When the reaction Ni(tmeda)Cl2* + Si* → Ni(tmeda)Cl* + SiCl* on Si-terminated NiSi2(111) (tmeda: tetramethylethylenediamine) is calculated with optB88-vdW//rev-vdW-DF2 (remark: this method puts whole depositions too far uphill), the energy change of the surface reaction, each species adsorbed on its own is -1.08 eV.

When gaseous InH2(OMe2) (name: (dimethyl ether)dihydridoindium) is calculated with ωB97M-V//ωB97X-D3(BJ) (remark: not checked against measurements), the adiabatic ionization energy is 5.53 eV.

When the gas-phase reaction AsH2(iBu) → AsH + isobutane is calculated with ωB97M(2)//PBE0-D3(BJ) (remark: not checked against measurements; the products need a change of spin), the ΔH‡ (298 K), one step is 199.5 kJ/mol.

When the gas-phase reaction Si(NMe2)3(OMe) → Si(NMe2)3 + OMe is calculated with PBE0-D3(BJ) (remark: not checked against measurements), the bond dissociation enthalpy at 298 K is 473.2 kJ/mol and the reaction entropy at a temperature of 298 K and a pressure of 1 bar is 190 J/(mol K).

When (N2)_i in amorphous In–Ga–Zn–O (In:Ga:Zn = 1:4:1) (site beside a cavity, molecular N2 when q = 0, no metal–N bond at either end, n-type limit with E_F at the CBM, vs. N2 gas) is calculated with DD-PBE0 (remark: a learned potential made the glass; not checked against measurements; without dispersion; one site in one model), the charged-state formation energy (q = 0) is 1.03 eV.

When the gas-phase reaction GeMe3(NEt2) → GeHMe3 + EtN=CHMe is calculated with PBE0-D3(BJ), the absolute value of the TS imaginary frequency is 670 1/cm, the r‡(C···H), breaking is 2.083 Å, the r‡(Ge···N), breaking is 1.994 Å and the internuclear distance of the partially formed Ge-H bond in the activated complex is 1.996 Å.

When the bcc Mo(110) / Rh2Si-terminated MnP-type RhSi(101) junction (stack given from the bottom upwards, 8:2 matched surface cells, coherency strain up to 2.7%, azimuthal misorientation 4° between successive crystals' close-packed rows) is calculated with PBEsol + Landauer transport (remark: the same calculation in r2SCAN missed its lab check on sharp joins of pure metals; an idealized interface; sensitive to the cell, as the crystal has few channels), the ASR (area-specific resistance) is 7.08 fΩ m², the mean electron reflectance for upward incidence from the lower Mo is 92.0 %, the mean backscattering probability for electrons from the upper RhSi is 47.5 % and the Landauer conductance per unit area is 0.09849 ×10¹⁵ S/m².

When an Os atom occupying a Ga lattice site (Os_{Ga}) in InGaZnO4 (space group P2/m) (Ga and Zn ordered in rows, charge +2, spin 1/2, about Cs symmetry, nucleus: Os with 5 O at 1.82 to 2.06 Å, part of the defect and with the most spin) is calculated with PBEsol on HSE06 geometries (remark: transition-metal guests' couplings missed their lab check; much of the isotropic part may be the PAW potential's error; the PAW potential made test molecules' isotropic parts too large; the orbital term is left out, and may be large; the isotropic part lacks core polarization), the A_iso(¹⁸⁹Os) is -239 MHz.